Calculations on an O atom (bonded to 2 In and 2 Ga at 1.93 to 2.24 Å) in a-InGaO (In:Ga = 3:1) (pristine, quenched model 7) with r²SCAN with semicore states (remark: such values missed their lab check; a learned potential made the glass) yield a quadrupole coupling C_Q of ¹⁷O of 1.96 MHz.